First-principles data

* rhombohedral CaRhCl6 (space group #148): SevenNet-l3i5 (machine-learned potential) (remark: without LO-TO splitting) top optical phonon 308 cm-1
* K2SCl4Br2 (space group I4/mmm): PET-OMat-S (machine-learned potential) (remark: without LO-TO splitting) top optical phonon 326 cm-1
* tetragonal HfW2CrN2 (space group #99): MACE-MPA-0 (machine-learned potential) (remark: without LO-TO splitting) top optical phonon 575 cm-1
* Y2W (space group I4/mmm), at 4 GPa: DFT-r2SCAN (remark: without LO-TO splitting) top optical phonon 188 cm-1
* orthorhombic Fe8Rh3Mn2Ni3 (space group #38): MACE-MPA-0 (machine-learned potential) (remark: without LO-TO splitting) top optical phonon 254 cm-1
* cubic ZrRuCoAl (space group #216): DFT-PBEsol (remark: without LO-TO splitting) top optical phonon 299 cm-1
* hexagonal MnAl6Sn2 (space group #189): DFT-HSE06 (remark: doubtful; without LO-TO splitting) top optical phonon 316 cm-1
* tetragonal TaNbWRu3 (space group #99): PET-MAD-S 1.6 (machine-learned potential) (remark: without LO-TO splitting) top optical phonon 209 cm-1
* cubic Bi6In2N (space group #225): DFT-r2SCAN (remark: without LO-TO splitting) top optical phonon 103 cm-1
* Hf3Fe (space group Pnma): MACE-MPA-0 (machine-learned potential) (remark: without LO-TO splitting) top optical phonon 234 cm-1
* tetragonal Y6CuAuAl4 (space group #139): DFT-PBEsol (remark: without LO-TO splitting) top optical phonon 271 cm-1
* cubic Cr4AgZnO8 (space group #216): DFT-PBEsol (remark: without LO-TO splitting) top optical phonon 684 cm-1
* vacancy-ordered double perovskite cesium hafnium bromide, on the lattice of Cs2PoBr6: DFT-r2SCAN (remark: without LO-TO splitting) top optical phonon 197 cm-1
* C4H10O (space group P1): r²SCAN+D3(BJ) (remark: without LO-TO splitting) top optical phonon 3466 cm-1
* tetragonal SrEu3Mg4 (space group #123): PET-OMat-S (machine-learned potential) (remark: without LO-TO splitting) top optical phonon 176 cm-1
* Nb11Ta (space group Cmmm): PET-OMat-S (machine-learned potential) (remark: without LO-TO splitting) top optical phonon 213 cm-1
* rhombohedral C4Cl3CoO4Ge (space group #146), at 1 GPa: rVV10 (remark: without LO-TO splitting) top optical phonon 2088 cm-1
* tetragonal SrPtCuGa2 (space group #129): PET-MAD-S 1.6 (machine-learned potential) (remark: without LO-TO splitting) top optical phonon 197 cm-1
* Pb2MnNSb (space group P4/mmm): PET-OMat-S (machine-learned potential) (remark: not the ground state; without LO-TO splitting) top optical phonon 614 cm-1
* monoclinic Bi4P4Se8TeS3 (space group #6): PET-MAD-S 1.6+D3(BJ) (machine-learned potential) (remark: without LO-TO splitting) top optical phonon 452 cm-1
* Cu2RhF6 (space group R-3): r²SCAN+D3(BJ) (remark: without LO-TO splitting) top optical phonon 504 cm-1
* orthorhombic Ru6Al5Si (space group #65): SevenNet-l3i5 (machine-learned potential) (remark: without LO-TO splitting) top optical phonon 359 cm-1
* Al7N2P2As3 (space group Cm): DFT-PBEsol (remark: without LO-TO splitting) top optical phonon 625 cm-1
* orthorhombic SnPb3Se2Te2 (space group #65): GFN1-xTB (tight binding) (remark: without LO-TO splitting) top optical phonon 177 cm-1